Calculated properties

Cl-covered Ir(111) at a coverage of 1.3 Cl atoms/nm², starting from the clean surface (0.76 nm² cell) was studied in r2SCAN+rVV10 (remark: from a provisional projection), where its mean ICOHP per Cl–Ir bond for Cl adsorbed in an fcc hollow and coordinated to 3 Ir equals -1.79 eV and its mean Cl–Ir bond index ICOBI at the fcc adsorption site (added Cl coordinated by 3 Ir) equals 0.26.